{"formula": "prereaction complex for gas-phase formation of Cu(HCOO) and HI from CuI and HCOOH by protonolysis", "case": "spin singlet", "xc": "ωB97X-D3(BJ)", "Cu-I distance (bond that the reaction breaks) [Å]": 2.38, "Cu-I Mayer bond order (bond that the reaction breaks)": 0.94, "H-O distance (bond that the reaction breaks) [Å]": 0.99, "H-O Mayer bond order (bond that the reaction breaks)": 0.88, "Cu-O distance (bond that the reaction forms) [Å]": 1.98, "Cu-O Mayer bond order (bond that the reaction forms)": 0.39}
{"formula": "TS of the ligand exchange CuI(g) + SiH2Cl2(g) → CuCl(g) + SiH2ClI(g)", "case": "on the singlet potential energy surface", "xc": "ωB97X-D3(BJ)", "Cu-I distance (breaking bond) [Å]": 2.36, "Cu-I Mayer bond order (breaking bond)": 1.00, "Si-Cl distance (breaking bond) [Å]": 2.80, "Si-Cl Mayer bond order (breaking bond)": 0.25, "Cu-Cl distance (forming bond) [Å]": 2.09, "Cu-Cl Mayer bond order (forming bond)": 0.86}
{"formula": "vapor-phase conversion of CuI and Si2H6 into CuH and SiH3SiH2I by exchange of ligands", "xc": "ωB97X-D3(BJ)", "Cu-I distance (reacting bond in the first reactant) [Å]": 2.37, "Cu-I Mayer bond order (reacting bond in the first reactant)": 1.04, "Hirshfeld charge on the Cu in the first reactant [e]": 0.36, "Si-H distance (reacting bond in the second reactant) [Å]": 1.49, "Si-H Mayer bond order (reacting bond in the second reactant)": 0.95, "Hirshfeld charge on the Si at the reaction site in the second reactant [e]": 0.2}
{"formula": "gas-phase reaction CuI + CH3 → Cu + CH3I", "xc": "ωB97X-D3(BJ)", "Cu-I distance (reacting bond in the first reactant) [Å]": 2.37, "Cu-I Mayer bond order (reacting bond in the first reactant)": 1.04, "Hirshfeld charge on the Cu in the first reactant [e]": 0.36}
{"formula": "gas-phase silyl group transfer between CuI and SiH4 producing Cu(SiH3) and HI", "xc": "ωB97X-D3(BJ)", "Cu-I distance (reacting bond in the first reactant) [Å]": 2.37, "Cu-I Mayer bond order (reacting bond in the first reactant)": 1.04, "Hirshfeld charge on the Cu in the first reactant [e]": 0.36, "H-Si distance (reacting bond in the second reactant) [Å]": 1.48, "H-Si Mayer bond order (reacting bond in the second reactant)": 0.96}
{"formula": "gaseous CuI2⁻", "case": "singlet, anion of: copper diiodide", "xc": "ωB97X-D3(BJ)", "Cu-I distance (center to ligand) [Å]": 2.436, "I-Cu-I angle [degrees]": 180}